Computed values

Task: estimate the DFT-PBEsol result for zb-GaN:Li,Nb with Li on 4.17% and Nb on 4.17% of cation sites (stress-free, one quasi-random Ga44Li2Nb2N48 cell) (remark: not checked against measurements).
Answer: a-axis length 4.515 Å

Q: What does DFT (LDA) give for the perovskite phase of BaTiO$_{3}$ ((001) film clamped to the lattice of LaNiO3, space group P4mm, pseudocubic axes a ≤ b) (remark: not checked against measurements)?
A: The unit-cell dimension a is 3.759 Å, the unit cell parameter b is 3.759 Å, the cell parameter along the c axis is 4.332 Å, the volume per f.u. is 61.21 Å³ and the mean angle subtended at a shared anion by adjacent octahedral cations is 168.3 deg.